Calculated properties

Q: What does r²SCAN+rVV10 give for tetragonal B1 Fe2 (I4/mcm) (biaxially strained by +2.4% in the (001) plane)?
A: The magnetization M is 1.6 Bohr magnetons per atom.
Measurements on unstrained B1 Fe2 (I4/mcm) find a saturation moment per atom of 1.27 μB (extrapolated to 0 K).